Computed values

r2SCAN molecular dynamics gives the recoil ejection of SiCl3 from the surface of (2×1)-reconstructed Si(100) surface with one H per dimer atom, to which 3.4 HCl per nm² are then added (kick along the outward normal to the group SiCl3 as a whole, which has 1 Si-Si bond to the surface and whose Si lies 1.19 Å below the highest atom, 1.18 nm² cell at 0 K, one trajectory after a recoil of 4.373 eV) a Δz(SiCl3, t = 20.59 fs) of 0.5 angstrom, a Δz(SiCl3, t = 44.79 fs) of 1.02 angstrom, a Δz(SiCl3, t = 73.39 fs) of 1.52 angstrom, a Δz(SiCl3, t = 112.99 fs) of 2.00 angstrom and a Δz(SiCl3, t = 189.99 fs) of 2.50 angstrom.